Computed values

The (110) surface plane of Ti$_{2}$TaZn in No. 123 (6.8 Å thick film) was studied in BEEF-vdW (remark: doubtful: it includes the strain energy of another functional's geometry), where its surface energy equals 1.99 J m⁻².

Within PET-MAD-S 1.6 (machine-learned potential), the (10-10) surface plane of Sc$_{2}$ZrAl$_{6}$ in No. 191 (13.3 Å thick film) is found to have a surface energy of 1.32 J m⁻².

Within HISS, the (11-20) surface plane of CoPt$_{2}$Ni$_{2}$Si$_{4}$ in No. 156 (3.9 Å thick film) (remark: doubtful: it includes the strain energy of another functional's geometry) is found to have a surface energy of 1.54 J m⁻².

Within DFT-LDA, the (110) surface plane of RuPdGa$_{2}$ in No. 123 (10.8 Å thick film) (remark: doubtful: it includes the strain energy of another functional's geometry) is found to have a surface energy of 1.66 J m⁻².

Within WC, the (001) surface plane of NbW$_{2}$Mo$_{8}$ in No. 12 (11.9 Å thick film) (remark: doubtful: it includes the strain energy of another functional's geometry) is found to have a surface energy of 3.67 J m⁻².

Within vdW-DF-C09, the (010) surface of LiCdInSe3 in Cm (4.2 Å film) (remark: doubtful: it includes the strain energy of another functional's geometry) is found to have a surface energy of 0.46 J m⁻².

The (100) surface of Zr4Zn2S in C2/m (8.9 Å film) was studied in r²SCAN, where its surface energy equals 1.90 J m⁻².

Within PET-MAD-S 1.6 (machine-learned potential), the (101) surface plane of bct elemental tin in No. 139 (12.8 Å thick film) is found to have a surface energy of 0.36 J m⁻². Measurements on Sn (I41/amd) find a mean surface energy of 0.68 J/m² (at the melting point).

Within BEEF-vdW, the (100) surface plane of BaPtGe$_{3}$ in No. 107 (9.1 Å thick film) (remark: doubtful: it includes the strain energy of another functional's geometry) is found to have a surface energy of 0.68 J m⁻².

Within GGA-PBEsol, the (10-11) surface plane of W$_{4}$Ni$_{9}$ in No. 166 (7.9 Å thick film) is found to have a surface energy of 2.90 J m⁻².

The (110) surface plane of TiMoAl$_{4}$ in No. 74 (8.2 Å thick film) was studied in GGA-PBEsol, where its surface energy equals 1.95 J m⁻².

The (10-10) surface plane of Co$_{2}$Ag in No. 164 (6.8 Å thick film) was studied in r²SCAN, where its surface energy equals 1.27 J m⁻².

Within r²SCAN, the (001) surface plane of Ti$_{5}$Ru$_{6}$Al in No. 71 (6.4 Å thick film) is found to have a surface energy of 2.95 J m⁻².

Within PET-OMat-S (machine-learned potential), the (11-20) surface plane of KBaSb in No. 194 (11.9 Å thick film) is found to have a surface energy of 0.34 J m⁻².

The (11-20) surface plane of Hf$_{4}$C$_{2}$SiGe in No. 187 (8.1 Å thick film) was studied in r²SCAN, where its surface energy equals 2.25 J m⁻².

Within r²SCAN, the (100) surface plane of Tl$_{4}$InBr$_{5}$ in No. 87 (20.7 Å thick film) is found to have a surface energy of 0.10 J m⁻².

Within rev-vdW-DF2, the (100) surface plane of Pd$_{5}$Sn in No. 65 (8.0 Å thick film) (remark: doubtful: it includes the strain energy of another functional's geometry) is found to have a surface energy of 1.57 J m⁻².

Within GGA-PBEsol, the (100) surface plane of Pd$_{8}$Au in No. 139 (12.4 Å thick film) is found to have a surface energy of 1.96 J m⁻².

The (110) surface plane of Mg$_{3}$Sc$_{4}$Rh in No. 123 (6.9 Å thick film) was studied in GGA-PBEsol, where its surface energy equals 1.19 J m⁻².

The (010) surface plane of Ag$_{2}$TlAsS$_{4}$ in No. 23 (13.6 Å thick film) was studied in GGA-PBEsol, where its surface energy equals 0.16 J m⁻².

Within PET-OMat-S (machine-learned potential), the (010) surface plane of TaNiGe in No. 62 (3.7 Å thick film) is found to have a surface energy of 1.86 J m⁻².

Within GGA-PBEsol, the (100) surface plane of YRhPO in No. 129 (7.8 Å thick film) is found to have a surface energy of 1.33 J m⁻².

Within CHGNet 0.3.0 (machine-learned potential), the (100) surface plane of BaAg$_{2}$GaSn in No. 129 (11.8 Å thick film) is found to have a surface energy of 0.29 J m⁻².

Within r²SCAN, the (001) surface of ScFe4Si2 in P42/mnm (7.4 Å film) (remark: doubtful: it includes the strain energy of another functional's geometry) is found to have a surface energy of 2.14 J m⁻².

The (010) surface plane of Mg$_{2}$Au$_{3}$Cu in No. 65 (13.4 Å thick film) was studied in MS-B86bl (remark: doubtful: it includes the strain energy of another functional's geometry), where its surface energy equals 0.95 J m⁻².

Within GGA-PBEsol, the (11-20) surface plane of SrHOCl in No. 186 (8.2 Å thick film) is found to have a surface energy of 0.47 J m⁻².

Within MACE-MPA-0 (machine-learned potential), the (100) surface of Hf3Zr2Mn in Cmmm (7.3 Å film) is found to have a surface energy of 1.46 J m⁻².

The (110) surface plane of Mg$_{2}$Y$_{3}$Au$_{2}$AgIn in No. 38 (5.8 Å thick film) was studied in HSE (remark: doubtful: it includes the strain energy of another functional's geometry), where its surface energy equals 1.19 J m⁻².

The (010) surface plane of ordered Sc$_{0.6}$Ga$_{0.4}$N in No. 71 (8.9 Å thick film) was studied in rMS-RPBEl (remark: doubtful: it includes the strain energy of another functional's geometry), where its surface energy equals 0.82 J m⁻².

Within GGA-PBEsol, the (010) surface of MnFe2Co3 in Cmmm (8.0 Å film) is found to have a surface energy of 2.62 J m⁻².

The (101) surface plane of K$_{2}$SCl$_{4}$Br$_{2}$ in No. 87 (17.0 Å thick film) was studied in GGA-PBEsol, where its surface energy equals 0.07 J m⁻².

The (100) surface of TiCo in Pnma (7.8 Å film) was studied in HSE (remark: doubtful: it includes the strain energy of another functional's geometry), where its surface energy equals 2.50 J m⁻².